DFT-PBEsol gives LiZn2InO4 (lithium zinc indium oxide) (I-42m) a lowest optical phonon at the zone centre (negative if imaginary) of 118.3 cm⁻¹.

HISS predicts that intermetallic Ba2Ni3Ga (Pmm2) has a lowest optical phonon at the zone centre (negative if imaginary) of 61.78 cm⁻¹.

HISS predicts that CN (Pnnm) (-4.5% (010) biaxial strain, out-of-plane dimension fixed) has a lowest optical phonon at the zone centre (negative if imaginary) of 402.0 cm⁻¹.

DFT-PBEsol predicts that NbCo2Ti (Fm-3m) has a lowest optical phonon at the zone centre (negative if imaginary) of 172.7 cm⁻¹.

r²SCAN+D3(BJ) gives Sn2S2SeTe (P3m1) (ε = +1% along [1-100], all other strain components zero) a lowest optical phonon at the zone centre (negative if imaginary) of 22.45 cm⁻¹.

DFT-PBEsol gives SrCuBr4 (I4/mcm) (remark: doubtful) a lowest optical phonon at the zone centre (negative if imaginary) of 27.65 cm⁻¹.

SevenNet-l3i5 (machine-learned potential) gives NiCoGeSi3 (R3m) (uniaxial strain ∥ [0001]: +0.8%) a lowest optical phonon at the zone centre (negative if imaginary) of 86.08 cm⁻¹.

PET-OMAD-S (machine-learned potential) predicts that CaPtWO6 (calcium platinum tungsten oxide) (P312) has a lowest optical phonon at the zone centre (negative if imaginary) of 107.4 cm⁻¹.

DFT-PBEsol predicts that CuNb2Sb3 (P-4m2) (-1.5% uniaxial strain along [001]) has a lowest optical phonon at the zone centre (negative if imaginary) of 92.65 cm⁻¹.

DFT-r2SCAN gives GaSb3As4 (P-3m1) a lowest optical phonon at the zone centre (negative if imaginary) of -115.5 cm⁻¹.

DFT-r2SCAN predicts that trigonal BaSi2 (P-3m1) (-1.2% uniaxial strain along [0001]) has a lowest optical phonon at the zone centre (negative if imaginary) of 141.7 cm⁻¹.

DFT (LDA) predicts that AsSAt (P21/m) has a lowest optical phonon at the zone centre (negative if imaginary) of 51.73 cm⁻¹.